| formula | case | theory | remark | log10 of the reaction probability per incident gas molecule at 300 °C |
|---|---|---|---|---|
| reaction Ir(hfac)(CO)₂* → Ir(hfac)(CO)* + CO* on Ir(111) precovered with 23.0 B per nm² | 1.61 nm² cell, hfac: hexafluoroacetylacetonate | harmonic transition-state theory on rev-vdW-DF2 | this method missed its lab check on clean surfaces' barriers; the layer has a lower arrangement that the search missed; the surface itself rearranges; the layer rearranges into a higher form than its reference, and a lower one may exist; the search may have missed a lower arrangement of the layer; may be too fast, as any rise to the separated fragments isn't counted | 0.0 |